Hf2ZrNi (P4/mmm), gold substituting for nickel, on 1 of 8 sublattice sites
functional: r2SCAN meta-GGA
electronic density of states near the Fermi level (within about 0.4 eV): 0.918 states/eV per atom